DFT-PBE run on Zn2InAl3O8 (Cm), +2% uniaxial strain along [100] finished: cell parameter a = 17.61 Å, unit-cell edge length b = 3.166 Å, lattice constant c = 5.516 Å, ρ_calc = 4.943 g/cm³, average distance from each atom to its closest neighbor = 1.937 Å, minimum first-shell coordination distance d_min of O = 1.819 Å
DFT-PBE run on D022 niobium trialuminide finished: cell parameter a = 3.852 Å, lattice constant c = 8.634 Å, ρ_calc = 4.507 g/cm³, average distance from each atom to its closest neighbor = 2.724 Å, minimum first-shell coordination distance d_min of Al = 2.724 Å, distance from aluminum to the furthest atom in its first coordination sphere = 2.893 Å [expt.: a = 3.832, c = 8.597 Å (D0_22, polycrystal, about 0.9 at.% Ni dissolved, X-ray diffraction); NbAl3 (DO22, I4/mmm): density = 4.5 g/cm³ (approximate)]